| Formula | Space group | Theory | Remark | Result |
|---|---|---|---|---|
| SrHfSi2O7 | P21/c | r2SCAN | - | pressure derivative of the band gap 47.2 meV/GPa; theoretical V(dE_g/dV) -5.17 eV; theoretical volume deformation potential of the minimum direct band gap -5.17 eV; modulus of hydrostatic compression 110 GPa |
| Fe2Li4O12TeW | P1 | r2SCAN+U | - | effective hole mass 6° away from the [1−10] direction 1.3 m_e; effective hole mass 5° away from the [110] direction 10 m_e; valence-band hole effective mass at an angle of 4° to the reciprocal axis c* 37 m_e |
| Ba2Cu2NpSe5 | C2/m | r2SCAN+rVV10 shifted to the HSE06 gap | - | refractive index (589 nm, 13° from c) 2.58; n (λ = 589 nm, E at 12° to b) 2.78; refractive index at 589 nm in a direction 40° from the a axis 2.81 |
| OsReV6 | P4/mmm | r2SCAN | - | mean V Bader volume 10.4 Å3; mean Re Bader volume 21.8 Å3; mean Os Bader volume 22.2 Å3 |
| TaVRu | I4mm | r2SCAN | - | number of electrons in occupied 5d states per Ta atom 3.9; EF-referenced center of mass of the occupied Ta 5d partial DOS -2.95 eV; number of electrons in occupied 3d states per V atom 3.8; EF-referenced center of mass of the occupied V 3d partial DOS -2.22 eV; number of electrons in occupied 4d states per Ru atom 7.3; EF-referenced center of mass of the occupied Ru 4d partial DOS -3.49 eV |
| ClO4Tm3 | Cmcm | r2SCAN | - | conduction-band effective mass 0.46 m_e |
| Ca4EuO(BO3)3 | Cm | r2SCAN | - | mean net atomic charge of Ca from Bader analysis 1.62 e; mean net atomic charge of Eu from Bader analysis 2.11 e; mean net atomic charge of B from Bader analysis 2.40 e; mean net atomic charge of O from Bader analysis -1.58 e |
| edenharterite (As3PbS6Tl) | - | r2SCAN | - | E_form -0.33 eV per atom |
| AgBr5Rb2Sn | Cmc21 | r2SCAN+rVV10 | - | b-axis hole mass mh,b 0.93 m_e; hole effective mass along the a axis 1.4 m_e; hole effective mass along c 2.9 m_e |
| MoZn5Zr6 | Cmmm | r2SCAN | - | volume per atom 18.5 A^3/atom |
| MgZrTa | Cmme | r2SCAN | - | plasma frequency 4.05 eV; Fermi-surface rms average of vF 3.81 ×10⁵ m/s; ρλ 13.0 ×10⁻¹⁶ Ω m²; smallest principal plasma frequency 2.38 eV; largest intraband plasma frequency 5.02 eV; ρλ product along the best axis 8.29 ×10⁻¹⁶ Ω m² |
| Ba2LaZn6 | P6/mmm | r2SCAN | - | ε1 at 633 nm -9.0; imaginary part of the relative permittivity at 633 nm 8.6 |
| NNa3O3 | I4cm | r2SCAN | - | theoretical direct gap Eg^dir 1.25 eV |
| C12H17BrO2 | P-1 | r2SCAN+rVV10 | - | conduction-band effective mass 18.00 m_e |
| BaPtBiSb | Cmcm | r2SCAN+rVV10 | - | mean imaginary part of the interband dielectric function from 800 to 2500 nm 24 |
| I6InRu | C2 | r2SCAN+rVV10 | - | magnetisation μ0M 0.040 T |
| NaSbBr2F4 | P42/m | r2SCAN | - | conduction-band effective mass parallel to the ab plane 0.64 m_e; me*[001] 2.1 m_e |
| LiO3PuRb | P21/m | r2SCAN+U | - | magnetisation μ0M 0.46 T |
| F11Sn2Sr | Cmmm | r2SCAN | - | volume per atom 17.3 A^3/atom |
| Br2ClPbRb | I4/mcm | r2SCAN shifted to the HSE06 gap with spin–orbit coupling | - | RI at 589 nm (polarization ⊥ c) 2.26; real part of the refractive index for E ∥ c at 589 nm 2.16 |
| N2TaTi | P4/mmm | r2SCAN | metallic, and in good metals electrons carry most of the heat | B/G 1.86; longitudinal wave velocity 7.30 km/s; transverse sound velocity 4.08 km/s; average sound speed v_avg 4.54 km/s; Debye temperature θD 626 K; amorphous limit of the lattice thermal conductivity 1.8 W/(m·K) |
| MoO6SbSr | P-31c | r2SCAN+U shifted to the HSE06 gap | - | RI at 589 nm (polarization ⊥ c) 2.26; real part of the refractive index for E ∥ c at 589 nm 2.05 |
| CNbSnV | P-3m1 | r2SCAN | - | volume per atom 14.7 A^3/atom |
| In2IrSr2 | C2/m | r2SCAN | metallic, and in good metals electrons carry most of the heat | B/G 2.38; longitudinal wave velocity 3.17 km/s; transverse sound velocity 1.64 km/s; average sound speed v_avg 1.84 km/s; Debye temperature θD 178 K; amorphous limit of the lattice thermal conductivity 0.38 W/(m·K) |